Cr-doped polar orthorhombic ZrO2 (Pca2₁) with Cr on 6.25% of cation sites and charge-compensating vacancies on 1.56% of O sites, relaxed lattice parameters and positions (zero stress), one Zr30Cr2O63 SQS, no configurational averaging by r2SCAN+rVV10 → effective coordination number of Cr 5.4, mean bond length of Cr 2.004 Å, effective coordination number of Zr 6.6, mean bond length of Zr 2.139 Å, effective coordination number of O 3.4, mean bond length of O 2.131 Å